HSE06 gives near-interface N_O in an a-HfO₂/a-InGaZn₄O₇ stack (1.9 Å into the amorphous InGaZn4O7 from interface 2, at a site bonded to 1 Ga + 1 In + 2 Zn) (remark: one site in one model; a metastable level; includes a wider rearrangement of the stack; not converged with the cell's size; this method missed its lab check) an ε(+2/+1) − E_VBM, a-InGaZn₄O₇ of 1.44 eV, a depth of the (+2/+1) defect level below the conduction band edge of amorphous InGaZn₄O₇ of 1.04 eV, an ε(+2/+1) − E_VBM, a-HfO₂ of 1.46 eV, a depth of the (+2/+1) defect level below the conduction band edge of amorphous HfO₂ of 4.09 eV, an ε(+1/0) − E_VBM, a-InGaZn₄O₇ of 1.02 eV and a depth of the (+1/0) defect level below the conduction band edge of amorphous InGaZn₄O₇ of 1.45 eV.
one-shot HSE06 on r2SCAN+rVV10 orbitals and geometries predicts that an unsupported 8-cation-layer Hf₀.₅Zr₀.₅O₂ (110) slab cleaved from the monoclinic P21/c phase (Hf and Zr in alternate planes, with 3 HCl taken up on each face per 38 Å² cell) (remark: not checked against measurements; sensitive to the arrangement of H; the k-mesh can miss a band edge) has an electron affinity Eea of the termination with the higher vacuum energy, using the bulk conduction band edge of 4.12 eV and a bulk-referenced electron affinity (lower-vacuum-level side) of 3.98 eV.